Computed values

- Cu2S2SeSi [Imm2], Al atom occupying a Si lattice site, defect formation energy minimized over growth conditions: r2SCAN with HSE06 band edges formation energy with Fermi level in mid gap 0.28 eV
- BCoO3 [R-3c], N atom occupying an O lattice site: r2SCAN with HSE06 band edges emission width at 300 K (hole capture at charge -1) 0.40 eV
- zinc tungsten oxide ZnWO4 [P2_1/c], (11-1) surface, 2 O termination above O: r2SCAN tensile surface stress averaged over directions -2.8 N/m
- barium gadolinium oxide BaGd2O4 [Pnma], (100) surface, half a plane of Ba termination above O, from the bulk band edges: r2SCAN electron affinity -0.33 eV
- hafnium titanium oxide HfTi3O8 [P-1], F atom occupying an O lattice site, 2i site at (0.42, 0.63, 0.65), under the growth conditions most favorable for the defect: r2SCAN with HSE06 band edges (remark: further charges may be stable) formation energy with Fermi level in mid gap -1.19 eV
- Ca3Ge2P4 [P2_1/c], (10-1) surface, Ge termination above GeP, from the bulk band edges: r2SCAN electron affinity 3.22 eV
- indium telluride InTe [R3m], (0001) surface, Te termination above In, from the bulk band edges: HSE06 ionization energy 4.96 eV
- HfI4 [C2/c], interstitial I: r2SCAN+rVV10 with HSE06 band edges zero phonon line (electron capture at charge 0) 1.51 eV, relaxation energy (electron capture at charge 0) 0.44 eV, mean phonon energy (electron capture at charge 0) 16 meV, lower bound on the Huang Rhys factor (electron capture at charge 0) 27.5, classical barrier to nonradiative capture (electron capture at charge 0) 0.66 eV, emission peak if radiative (electron capture at charge 0) 1.07 eV
- vanadium tungsten oxide V2WO8 [Cm], H interstitial defect: HSE06 (remark: further charges may be stable) transition level above valence band (+1/0) 2.30 eV, transition level below conduction band (+1/0) 0.36 eV
- zinc-blende GaP, interstitial Zr (Zr_i) diffusion, net charge 0, unpaired electrons: 2: HSE06 migration barrier (in all three dimensions) 1.54 eV
- bismuth magnesium oxide Bi2Mg4O9 [P-3c1], O vacancy, 12g (0.03, 0.37, 0.92): HSE06 (remark: further charges may be stable) transition level above valence band (+2/+1) 1.09 eV, transition level below conduction band (+2/+1) 1.76 eV, transition level above valence band (+1/0) 1.57 eV, transition level below conduction band (+1/0) 1.28 eV
- bcc Cs, (110) surface, Cs termination above Cs: r2SCAN outer atoms move out from slab middle (Cs) -0.15 Å
- SbSe4Te [P2/m]: r2SCAN+rVV10 nearest neighbours (Sb–Se) 2.79 Å, nearest neighbours (Te–Se) 2.80 Å
- YSc5N6 [C2/m], interstitial Y: HSE06 (remark: further charges may be stable) transition level above valence band (+3/+2) 0.95 eV, transition level below conduction band (+3/+2) 0.00 eV, transition level above valence band (+2/+1) 0.95 eV, transition level below conduction band (+2/+1) 0.00 eV, transition level above valence band (+1/0) 0.95 eV, transition level below conduction band (+1/0) 0.00 eV
- strontium beryllium nitride SrBe2N2 [I4/mcm], C atom occupying a N lattice site: HSE06 transition level above valence band (+1/0) 0.62 eV, transition level below conduction band (+1/0) 2.44 eV, transition level above valence band (0/-1) 1.81 eV, transition level below conduction band (0/-1) 1.25 eV
- Ba5Mg2 intermetallic [Ibam]: r2SCAN volume 51.6 Å³/atom
- B2Co9Si4 [I-42m], (110) surface, half a plane of CoSi2 termination above 2 Co: r2SCAN work function 5.00 eV
- strontium lanthanum indium oxide SrLaInO4 [Pca2_1], F atom occupying an O lattice site, at (0.17, 0.78, 0.08) on Wyckoff site 4a, growth optimized to form this defect: r2SCAN with HSE06 band edges (remark: further charges may be stable) formation energy with Fermi level in mid gap 0.27 eV
- Sr2PtSn2 intermetallic [C2/m], (20-1) surface, Sr termination above Sr and Sn: r2SCAN outer atoms move out from slab middle (Sr) -0.15 Å
- aluminum titanium nitride AlTi3N4 [Pm-3m], (210) surface, half a plane of Ti2N2 termination above AlTiN2: r2SCAN work function 2.64 eV
- manganese oxide Mn5O8 [C2/m], (100) surface, Mn termination above 4 O: r2SCAN+U moment within spheres of topmost atoms (Mn) 3.81 μB
- magnesium cadmium zinc telluride MgCd2ZnTe4 [I-4], Cd vacancy, on the 2c site with fractional coordinates (0, 0.5, 0.25): r2SCAN+rVV10 with HSE06 band edges (remark: further charges may be stable) transition level above valence band (-1/-2) 0.92 eV, transition level below conduction band (-1/-2) 1.22 eV
- C24H18CuN2O8 [P-1], (100) surface, H (out of C2H2) termination above O, C, 2 H (out of CH2), half a plane of C, C (out of CH2), O, C2H (out of C2H2) and C2O, from the bulk band edges: r2SCAN+rVV10 electron affinity 4.43 eV
- O5PdSe2 [C2/c], (310) surface, Se (out of SeO2) termination above 2 O, O, 2 O (out of SeO2) and Pd2Se2, from the bulk band edges: r2SCAN+rVV10 ionization energy 5.40 eV
- cubic Mg2Sn, Al atom occupying a Mg lattice site: r2SCAN with HSE06 band edges transition level above valence band (+1/0) 0.19 eV, transition level below conduction band (+1/0) 0.01 eV
- V0.75Pd0.25F3 [C2/c], random mixed crystal: r2SCAN+U mixing energy -8.8 meV/atom, interaction parameter -0.188 eV per shared site, density 3.96 g/cm³, volume above Vegard's law 1.1 %
- Zr2Pt2GaBi [I-42d], Bi vacancy: r2SCAN with HSE06 band edges (remark: further charges may be stable) transition level above valence band (0/-1) 0.71 eV, transition level below conduction band (0/-1) 0.54 eV, transition level above valence band (-1/-2) 0.90 eV, transition level below conduction band (-1/-2) 0.35 eV, transition level above valence band (-2/-3) 1.15 eV, transition level below conduction band (-2/-3) 0.10 eV
- Ag2InAlSe4 [I-4], F on Se's site: r2SCAN+rVV10 with HSE06 band edges transition level above valence band (+1/-1) 1.01 eV, transition level below conduction band (+1/-1) 0.60 eV
- nickel zinc boride Ni20Zn3B6 [Fm-3m], Ni vacancy diffusion, path: the easiest: r2SCAN on a learned potential's paths migration barrier 1.10 eV
- wurtzite BeSe [P63mc], interstitial Cu: HSE06 transition level above valence band (+1/0) 3.13 eV, transition level below conduction band (+1/0) 0.99 eV, transition level above valence band (0/-1) 3.34 eV, transition level below conduction band (0/-1) 0.78 eV
- ZnSi0.875Ge0.125N2 [Pna2_1], random mixed crystal: r2SCAN mixing energy 3.1 meV/atom, interaction parameter 0.115 eV per shared site, density 5.07 g/cm³, volume above Vegard's law 0.0 %
- B3C2Y2 [Cmmm], (111) surface, B termination above YC: r2SCAN surface energy 1.31 J/m2